Computed values

dissociation of SnClI into SnCl and I in the gas phase / CCSD(T)//ωB97X-D3(BJ) (remark: not checked against measurements) / bond dissociation energy at 0 K: 2.65 eV
Ir(111)/Pca2_1-Hf$_{0.5}$Zr$_{0.5}$O$_{2}$(111)/Ir(111) junction in short circuit, 8 cation layers thick, ordered alloy, fcc Ir strained to match the film, abrupt interfaces, single domain, polarization relative to cubic fluorite / TASK on r2SCAN+rVV10 geometries (remark: not checked against measurements) / out-of-plane electric field in the film (negative if it opposes the polarization): 0.7 MV/cm
a-Si$_{3}$N$_{4}$ slab terminated by NH$_{2}$ (4.3 nm⁻²) and NH (4.3 nm⁻²), reaction N-H* + Hf(NO3)4 → N-Hf(NO3)3* + HNO3 at a full inhibitor layer of acetylacetone (enol) (bound by Hacac + NH2* → C5H7O2* + NH3; 3.4 per nm²), 1.16 nm² periodic slab, gas held at 10 Pa / transition-state theory on optB88-vdW//r2SCAN+rVV10 (remark: not checked against measurements; from a constrained structure, not a true saddle; its edge-sharing tetrahedra may be unusually reactive; one patch of a glass that a learned potential made; the slab has a lower form; with estimated vibrations) / log10 of the rate constant of the reaction from the adsorbed state in s⁻¹ (250 °C): -37.5
ScSn2 in I41/amd, r2SCAN structure / PBEsol + Boltzmann transport with a constant mean free path (remark: not checked against measurements) / transverse orbital magnetoresistance Δρ/ρ (averaged over three axes, with field times mean free path at 100 T nm): 4.4 % / transverse orbital magnetoresistance Δρ/ρ (averaged over three axes, with field times mean free path at 1000 T nm): 89 % / longitudinal orbital magnetoresistance Δρ/ρ (averaged over three axes, with field times mean free path at 100 T nm): 1.8 % / longitudinal orbital magnetoresistance Δρ/ρ (averaged over three axes, with field times mean free path at 1000 T nm): 24 %
first intermediate in the aqueous cleavage of the Si-O bond of SiF3-OSi(NH2)3 (a cluster model of silicon oxynitride) by acid hydrolysis with H3O⁺, 3 further explicit waters, etchant at 1 mol/L, associative path; at this point: adduct / ωB97M-V/SMD//B3LYP-D4 / Si-O Wiberg bond order (bond to the leaving group): 0.68 / intrinsic atomic orbital charge on the central Si: 2.05 e / intrinsic atomic orbital charge on the leaving O: -1.01 e
Rh_2 adsorbed on F-covered α-cristobalite SiO$_{2}$(101) (4.9 F/nm²) / r2SCAN+rVV10 (remark: this method missed its lab check; reactions weren't searched for, so a lower one may exist) / energy of a form that breaks surface bonds, relative to the lowest intact form: -0.66 eV
bare (0001) face of ruthenium, reaction Ru(EtCp)2 → C14H17Ru* + H* (by C-H scission; Ru(EtCp)2 = bis(ethylcyclopentadienyl)ruthenium) at a full inhibitor layer of butylphosphonic acid (bound by BuPO3H2 → PC4H10O3* + ½ H2; 5.7 per nm²), 1.57 nm² surface unit cell / optB88-vdW//r2SCAN+rVV10 (remark: not checked against measurements; a structure isn't fully relaxed; a surface atom is drawn up, over an unknown barrier; from a constrained structure, not a true saddle; the reference layer relaxed to a lower form) / transition-state energy (relative to the separated reactants): 7.35 eV / activation barrier (from the adsorbed state): 8.24 eV / shift of the transition-state energy by the inhibitor (inhibited less uninhibited surface, each at its best site): 9.02 eV
the gas-phase reaction Si(NMe2)3(NSi2H6) → Si(NMe2)3 + NSi2H6, NSi2H6: disilylamido / PBE0-D3(BJ) / Si-N distance to the leaving ligand in the reactant: 1.737 Å / total Wiberg-Mayer bond order to the leaving ligand: 0.77 / relaxed force constant of the bond that breaks: 356 N/m / Bader charge on the leaving ligand in the reactant: -0.81 e / electronic dissociation energy to unrelaxed fragments: 516 kJ/mol
tetragonal lead titanium oxide in P4mm, no. 99, Co at an interstitial site (Co$_{i}$) / r2SCAN with HSE06 band edges (remark: a lower state may be missing) / zero phonon line (hole capture at charge +1): 1.72 eV / relaxation energy (hole capture at charge +1): 0.66 eV / mean phonon energy (hole capture at charge +1): 36 meV / lower bound on the Huang Rhys factor (hole capture at charge +1): 18.4 / classical barrier to nonradiative capture (hole capture at charge +1): 0.42 eV / emission width at 300 K (hole capture at charge +1): 0.47 eV
bare (110) face of tungsten, reaction Mo(C6H6)2 → C12H11Mo* + H* (by C-H scission) at a full inhibitor layer of (dimethylamino)trimethylsilane (bound by SiMe3(NMe2) → SiC5H14N* + ½ H2; 2.0 per nm²), 1.48 nm² periodic slab, gas held at 10 Pa / transition-state theory on rev-vdW-DF2//r2SCAN+rVV10 (remark: not checked against measurements; no path to this product was searched; the inhibitors move aside, over an unknown barrier; with estimated vibrations) / log10 of the reverse rate constant in s⁻¹ (250 °C): -13.9
bare Mo(110), surface Mo atom (bonded to 10 Mo, and to O of the adsorbate; 0.1 Å above the adsorbate-free surface's top heavy atom; one of 2 alike) beside intact adsorbed MeSO3H, coverage 0.89 per nm² / r2SCAN+rVV10 (remark: at best metastable, as a reacted form is lower) / shortest bond length Mo-Mo: 2.70 Å / longest bond length Mo-Mo: 3.16 Å / bond length Mo-O (to the adsorbate): 2.32 Å
zinc-blende Si$_{0.5}$Ge$_{0.5}$, F at an interstitial site (F$_{i}$), an ordered alloy, charge 0, spin 1/2, about Cs symmetry, nucleus: Ge with 4 Si at 2.38 to 2.41 Å, 3.26 Å from the atom with the most spin / PBEsol on HSE06 geometries (remark: this charge is never the stable one; the isotropic part lacks core polarization) / isotropic ⁷³Ge hyperfine coupling a: -14.6 MHz / axial ⁷³Ge hyperfine coupling b (A∥ = a + 2b): 0.08 MHz